Compound	Functional	Remark	Log10 of an upper bound on the high-pressure rate constant in s⁻¹ (200 °C)	Log10 of an upper bound on the high-pressure rate constant in s⁻¹ (300 °C)	Log10 of an upper bound on the high-pressure rate constant in s⁻¹ (400 °C)
the gas-phase reaction GeH2(NMe2)2 → GeH2(NMe2) + NMe2	a collision-limit estimate on PBE0-D3(BJ)	not checked against measurements	-10.2	-4.9	-1.2